First-principles data

According to RPBE on r2SCAN geometries, Ir migration by the vacancy mechanism in Ti3SiC2 (P63/mmc) (on Si's site, paired with a vacancy of Si) (remark: not checked against measurements; activation energies built on it missed their lab check) has a migration energy in the (001) plane of 0.68 eV and a highest saddle-point energy for solute jumps, relative to the most stable solute–vacancy pair of 0.38 eV.

According to DD-PBE0 on HSE06 geometries, Y on Al's site next to interstitial O in α-Al2O3 (R-3c) (charge +2, spin 1, about C1 symmetry) has a spin population summed over all Al atoms of -0.02 electrons, a spin population summed over all O atoms of 2.01 electrons and a spin population summed over all Y atoms of 0.00 electrons.

At the rev-vdW-DF2 on r2SCAN+rVV10 geometries level, one Ta atom on free-standing intact monolayer h-BN under 4% biaxial tension (remark: the same calculation in r2SCAN+rVV10 missed its lab check) shows a binding energy at the most stable site, relative to the free atom (positive = bound) of 0.99 eV and a relative energy of the permeation transition state (reference: isolated atom) of 1.83 eV.

At the rev-vdW-DF2 level, cobalt substituting for molybdenum next to one hydrogen adatom in free-standing monolayer 2H-MoS₂ (remark: not checked against measurements) shows a formation energy when neutral (from hcp Co, H2 gas and bcc Mo) of 3.54 eV.

At the ωB97M-V/SMD//B3LYP-D4 level, the aqueous reaction of the OH⁻ ion with GeF₃-NH₂ (a model cluster for the oxidised surface of germanium nitride) that breaks the Ge–N bond (3 additional explicit H₂O, etchant at 1 mol L⁻¹, associative reaction path) (remark: this method missed its lab check) shows an E_elec(RC) rel. to isolated reactants of -33.5 kJ/mol, an electronic energy of TS1 (Ge–O bond formation and H transfer) relative to the separated reactants of -26.1 kJ/mol, an electronic energy of the first intermediate (adduct) relative to the separated reactants of -178.0 kJ/mol, a relative electronic energy of TS2 (Ge–O bond forming, separated reactants = 0) of -146.8 kJ/mol, an electronic energy of the second intermediate (adduct) relative to the isolated reactants of -154.8 kJ/mol and an electronic energy of TS3 (2 H transfers) relative to the separated reactants of -141.6 kJ/mol.

At the HSE06 on r2SCAN geometries level, an O atom (bonded to 3 Ga; to 4 Ga without the defect; 2.73 Å from the defect) at an O vacancy (charge 0; the missing O was bonded to 3 Ga; nearest metals Ga at 1.6 Å, Ga at 1.7 Å, Ga at 1.8 Å, Ga at 3.2 Å and Ga at 3.4 Å) in Ga₂O₃ in the amorphous phase (remark: such values missed their lab check; a learned potential made the glass) shows a ¹⁷O QCC (C_Q) of 4.34 MHz.

According to r2SCAN+rVV10//rev-vdW-DF2, the reaction Ru(CH3)Cp(CO)2* → Ru(CH3)(CO)2* + (Cp)* on Ru(0001) precovered with 6.3 CH3 per nm² (supercell area of 1.59 nm²) (remark: the same calculation in rev-vdW-DF2 missed its lab check on clean surfaces' barriers; the layer rearranges into a higher form than its reference, and a lower one may exist; the search may have missed a lower arrangement of the layer; a lower path may have been missed; only an estimate, as no saddle converged) has a forward activation barrier from the adsorbed reactant of 2.20 eV and an apparent activation energy relative to the gas-phase reactant of 0.58 eV.

According to r2SCAN + harmonic transition-state theory, a silicon dangling bond back-bonded to three silicon atoms near the interface of HfO₂ with Si(001) (0.6 Å into the Si from interface 1, the upper (001) face of Si against HfO2, total charge 0, reaction: Si-H + NH3 → Si-NH2 + H2) (remark: one path at one site in one model; the bonds that change differ from those named; only H's modes are counted, with one too many at the saddle; no tunnelling; not checked against measurements) has a KIE (k_H/k_D) of the forward reaction at 125 °C of 1.7, a KIE (k_H/k_D) of the forward reaction at 400 °C of 1.3, a hydrogen-to-deuterium isotope effect on the backward reaction rate at 125 °C of 0.8 and a hydrogen-to-deuterium isotope effect on the backward reaction rate at 400 °C of 1.0.

According to DFT-r2SCAN, a Ge_La center in hexagonal La₂O₃ (P3̄m1, #164) (spin-polarized, total moment 1 μB at charge state 0 and 0 μB at charge state -1, not the lowest-energy structure but a metastable one at charge state -1) (remark: one charge is never the lowest (negative U); from an extrapolated curve; such barriers missed their lab check, and real ones can be far lower) has a classical activation energy for electron capture at charge 0, from the CC diagram of 0.06 eV.

At the HSE06 on r2SCAN geometries level, a Zn atom (bonded to 4 O; 3.21 Å from the defect) at interstitial H (charge -1; as a hydroxyl; nearest metals Ga at 2.4 Å, Ga at 2.6 Å, Zn at 2.7 Å, Ga at 3.0 Å and Ga at 3.2 Å) in non-crystalline Ga-Zn oxide of metal composition Ga:Zn = 5:1 (remark: such values missed their lab check; a learned potential made the glass; metals trap two of the electrons; includes a lasting rearrangement of the glass) shows a ⁶⁷Zn NMR quadrupolar coupling parameter C_Q of -24.4 MHz.

At the r2SCAN ΔSCF level, an N atom (bonded to 6 Ti at 2.04 to 2.26 Å; 2.0 Å from the defect's centre; 4.3 Å into the electrode from the electrode's other outer plane) at interstitial H (3.3 Å into the electrode from the electrode's outer plane) in a stack of monoclinic ZrO2(010) between TiN(001) electrodes with 5.5 more O per nm² (remark: atoms' shifts narrowly missed their lab check; one small model of the interface; a lower structure may be missing) shows a N 1s XPS peak position in binding energy (E_F = 0, calibrated to one measured peak) of 397.03 eV and a N 1s BE shift vs. the mean BE inside the defect-free electrode of -0.15 eV.

According to HISS, Ge on Si's site next to Te on Si's site in diamond cubic Si (Fd-3m) (net spin 1 μB at charge +1 and 0 μB at charge 0) (remark: depends on the cell's size; such values missed their lab check) has a full width at half maximum of the emission band at 0 K for electron capture at charge +1 of 0.04 eV and an emission FWHM at 0 K for hole capture in charge state 0 of 0.05 eV.

According to RPBE ΔSCF on r2SCAN+rVV10 geometries, a Cl atom (bonded to Ta; one of 4 alike) of intact adsorbed TaCl5 on O-terminated TiN(111) (1 ML of O on the sites of the next N layer, with H on one third of the O atoms) (coverage 1.08 × 10¹⁴ cm⁻²) (remark: its lab check passed, but had no case like this; an idealized termination; a bond of the surface opens) has a Cl 2p3/2 core-level binding energy (CLBE, Fermi-level reference, aligned to one measured peak) of 198.88 eV.

At the DD-r2SCAN + one-dimensional multiphonon theory with HSE06 coupling level, a C_O center in wurtzite ZnO (total magnetic moment 3 μB for q = +1 and 2 μB for q = 0) (remark: one charge is never the lowest (negative U); such values missed their lab check badly, and real capture can be far faster) shows a direct non-radiative multiphonon capture cross-section for holes at room temperature, defect initially in charge state 0 of 2.2e-18 cm².

At the optB86b-vdW level, the BN/Ga₂Se₃ heterobilayer with polar α-In₂Se₃-type Ga₂Se₃ (√7×√7 on √3×√3 cells, rotated by 11°, the polar layer strained to fit, as the polar layer's dipole switches from away from BN to toward it) (remark: not checked against measurements; sensitive to the choice of valence shells) shows an area-normalized energy change of 0.42 meV/Å².

At the r2SCAN+rVV10 level, the band of the Si-O stretch of OH bonded to Si (mixed with the motion of the slab's own bonds; the lower in wavenumber of 2 such; 3 modes per cell) on a-SiO₂ (4.1 OH/nm²) (1.5 nm² surface cell) (remark: such values missed their lab check in r2SCAN+rVV10; one small patch, and a learned potential made the glass) shows an intensity-weighted mean harmonic frequency of 930 cm⁻¹ and a harmonic vibrational frequency upon H-to-D isotopic substitution of 921 cm⁻¹.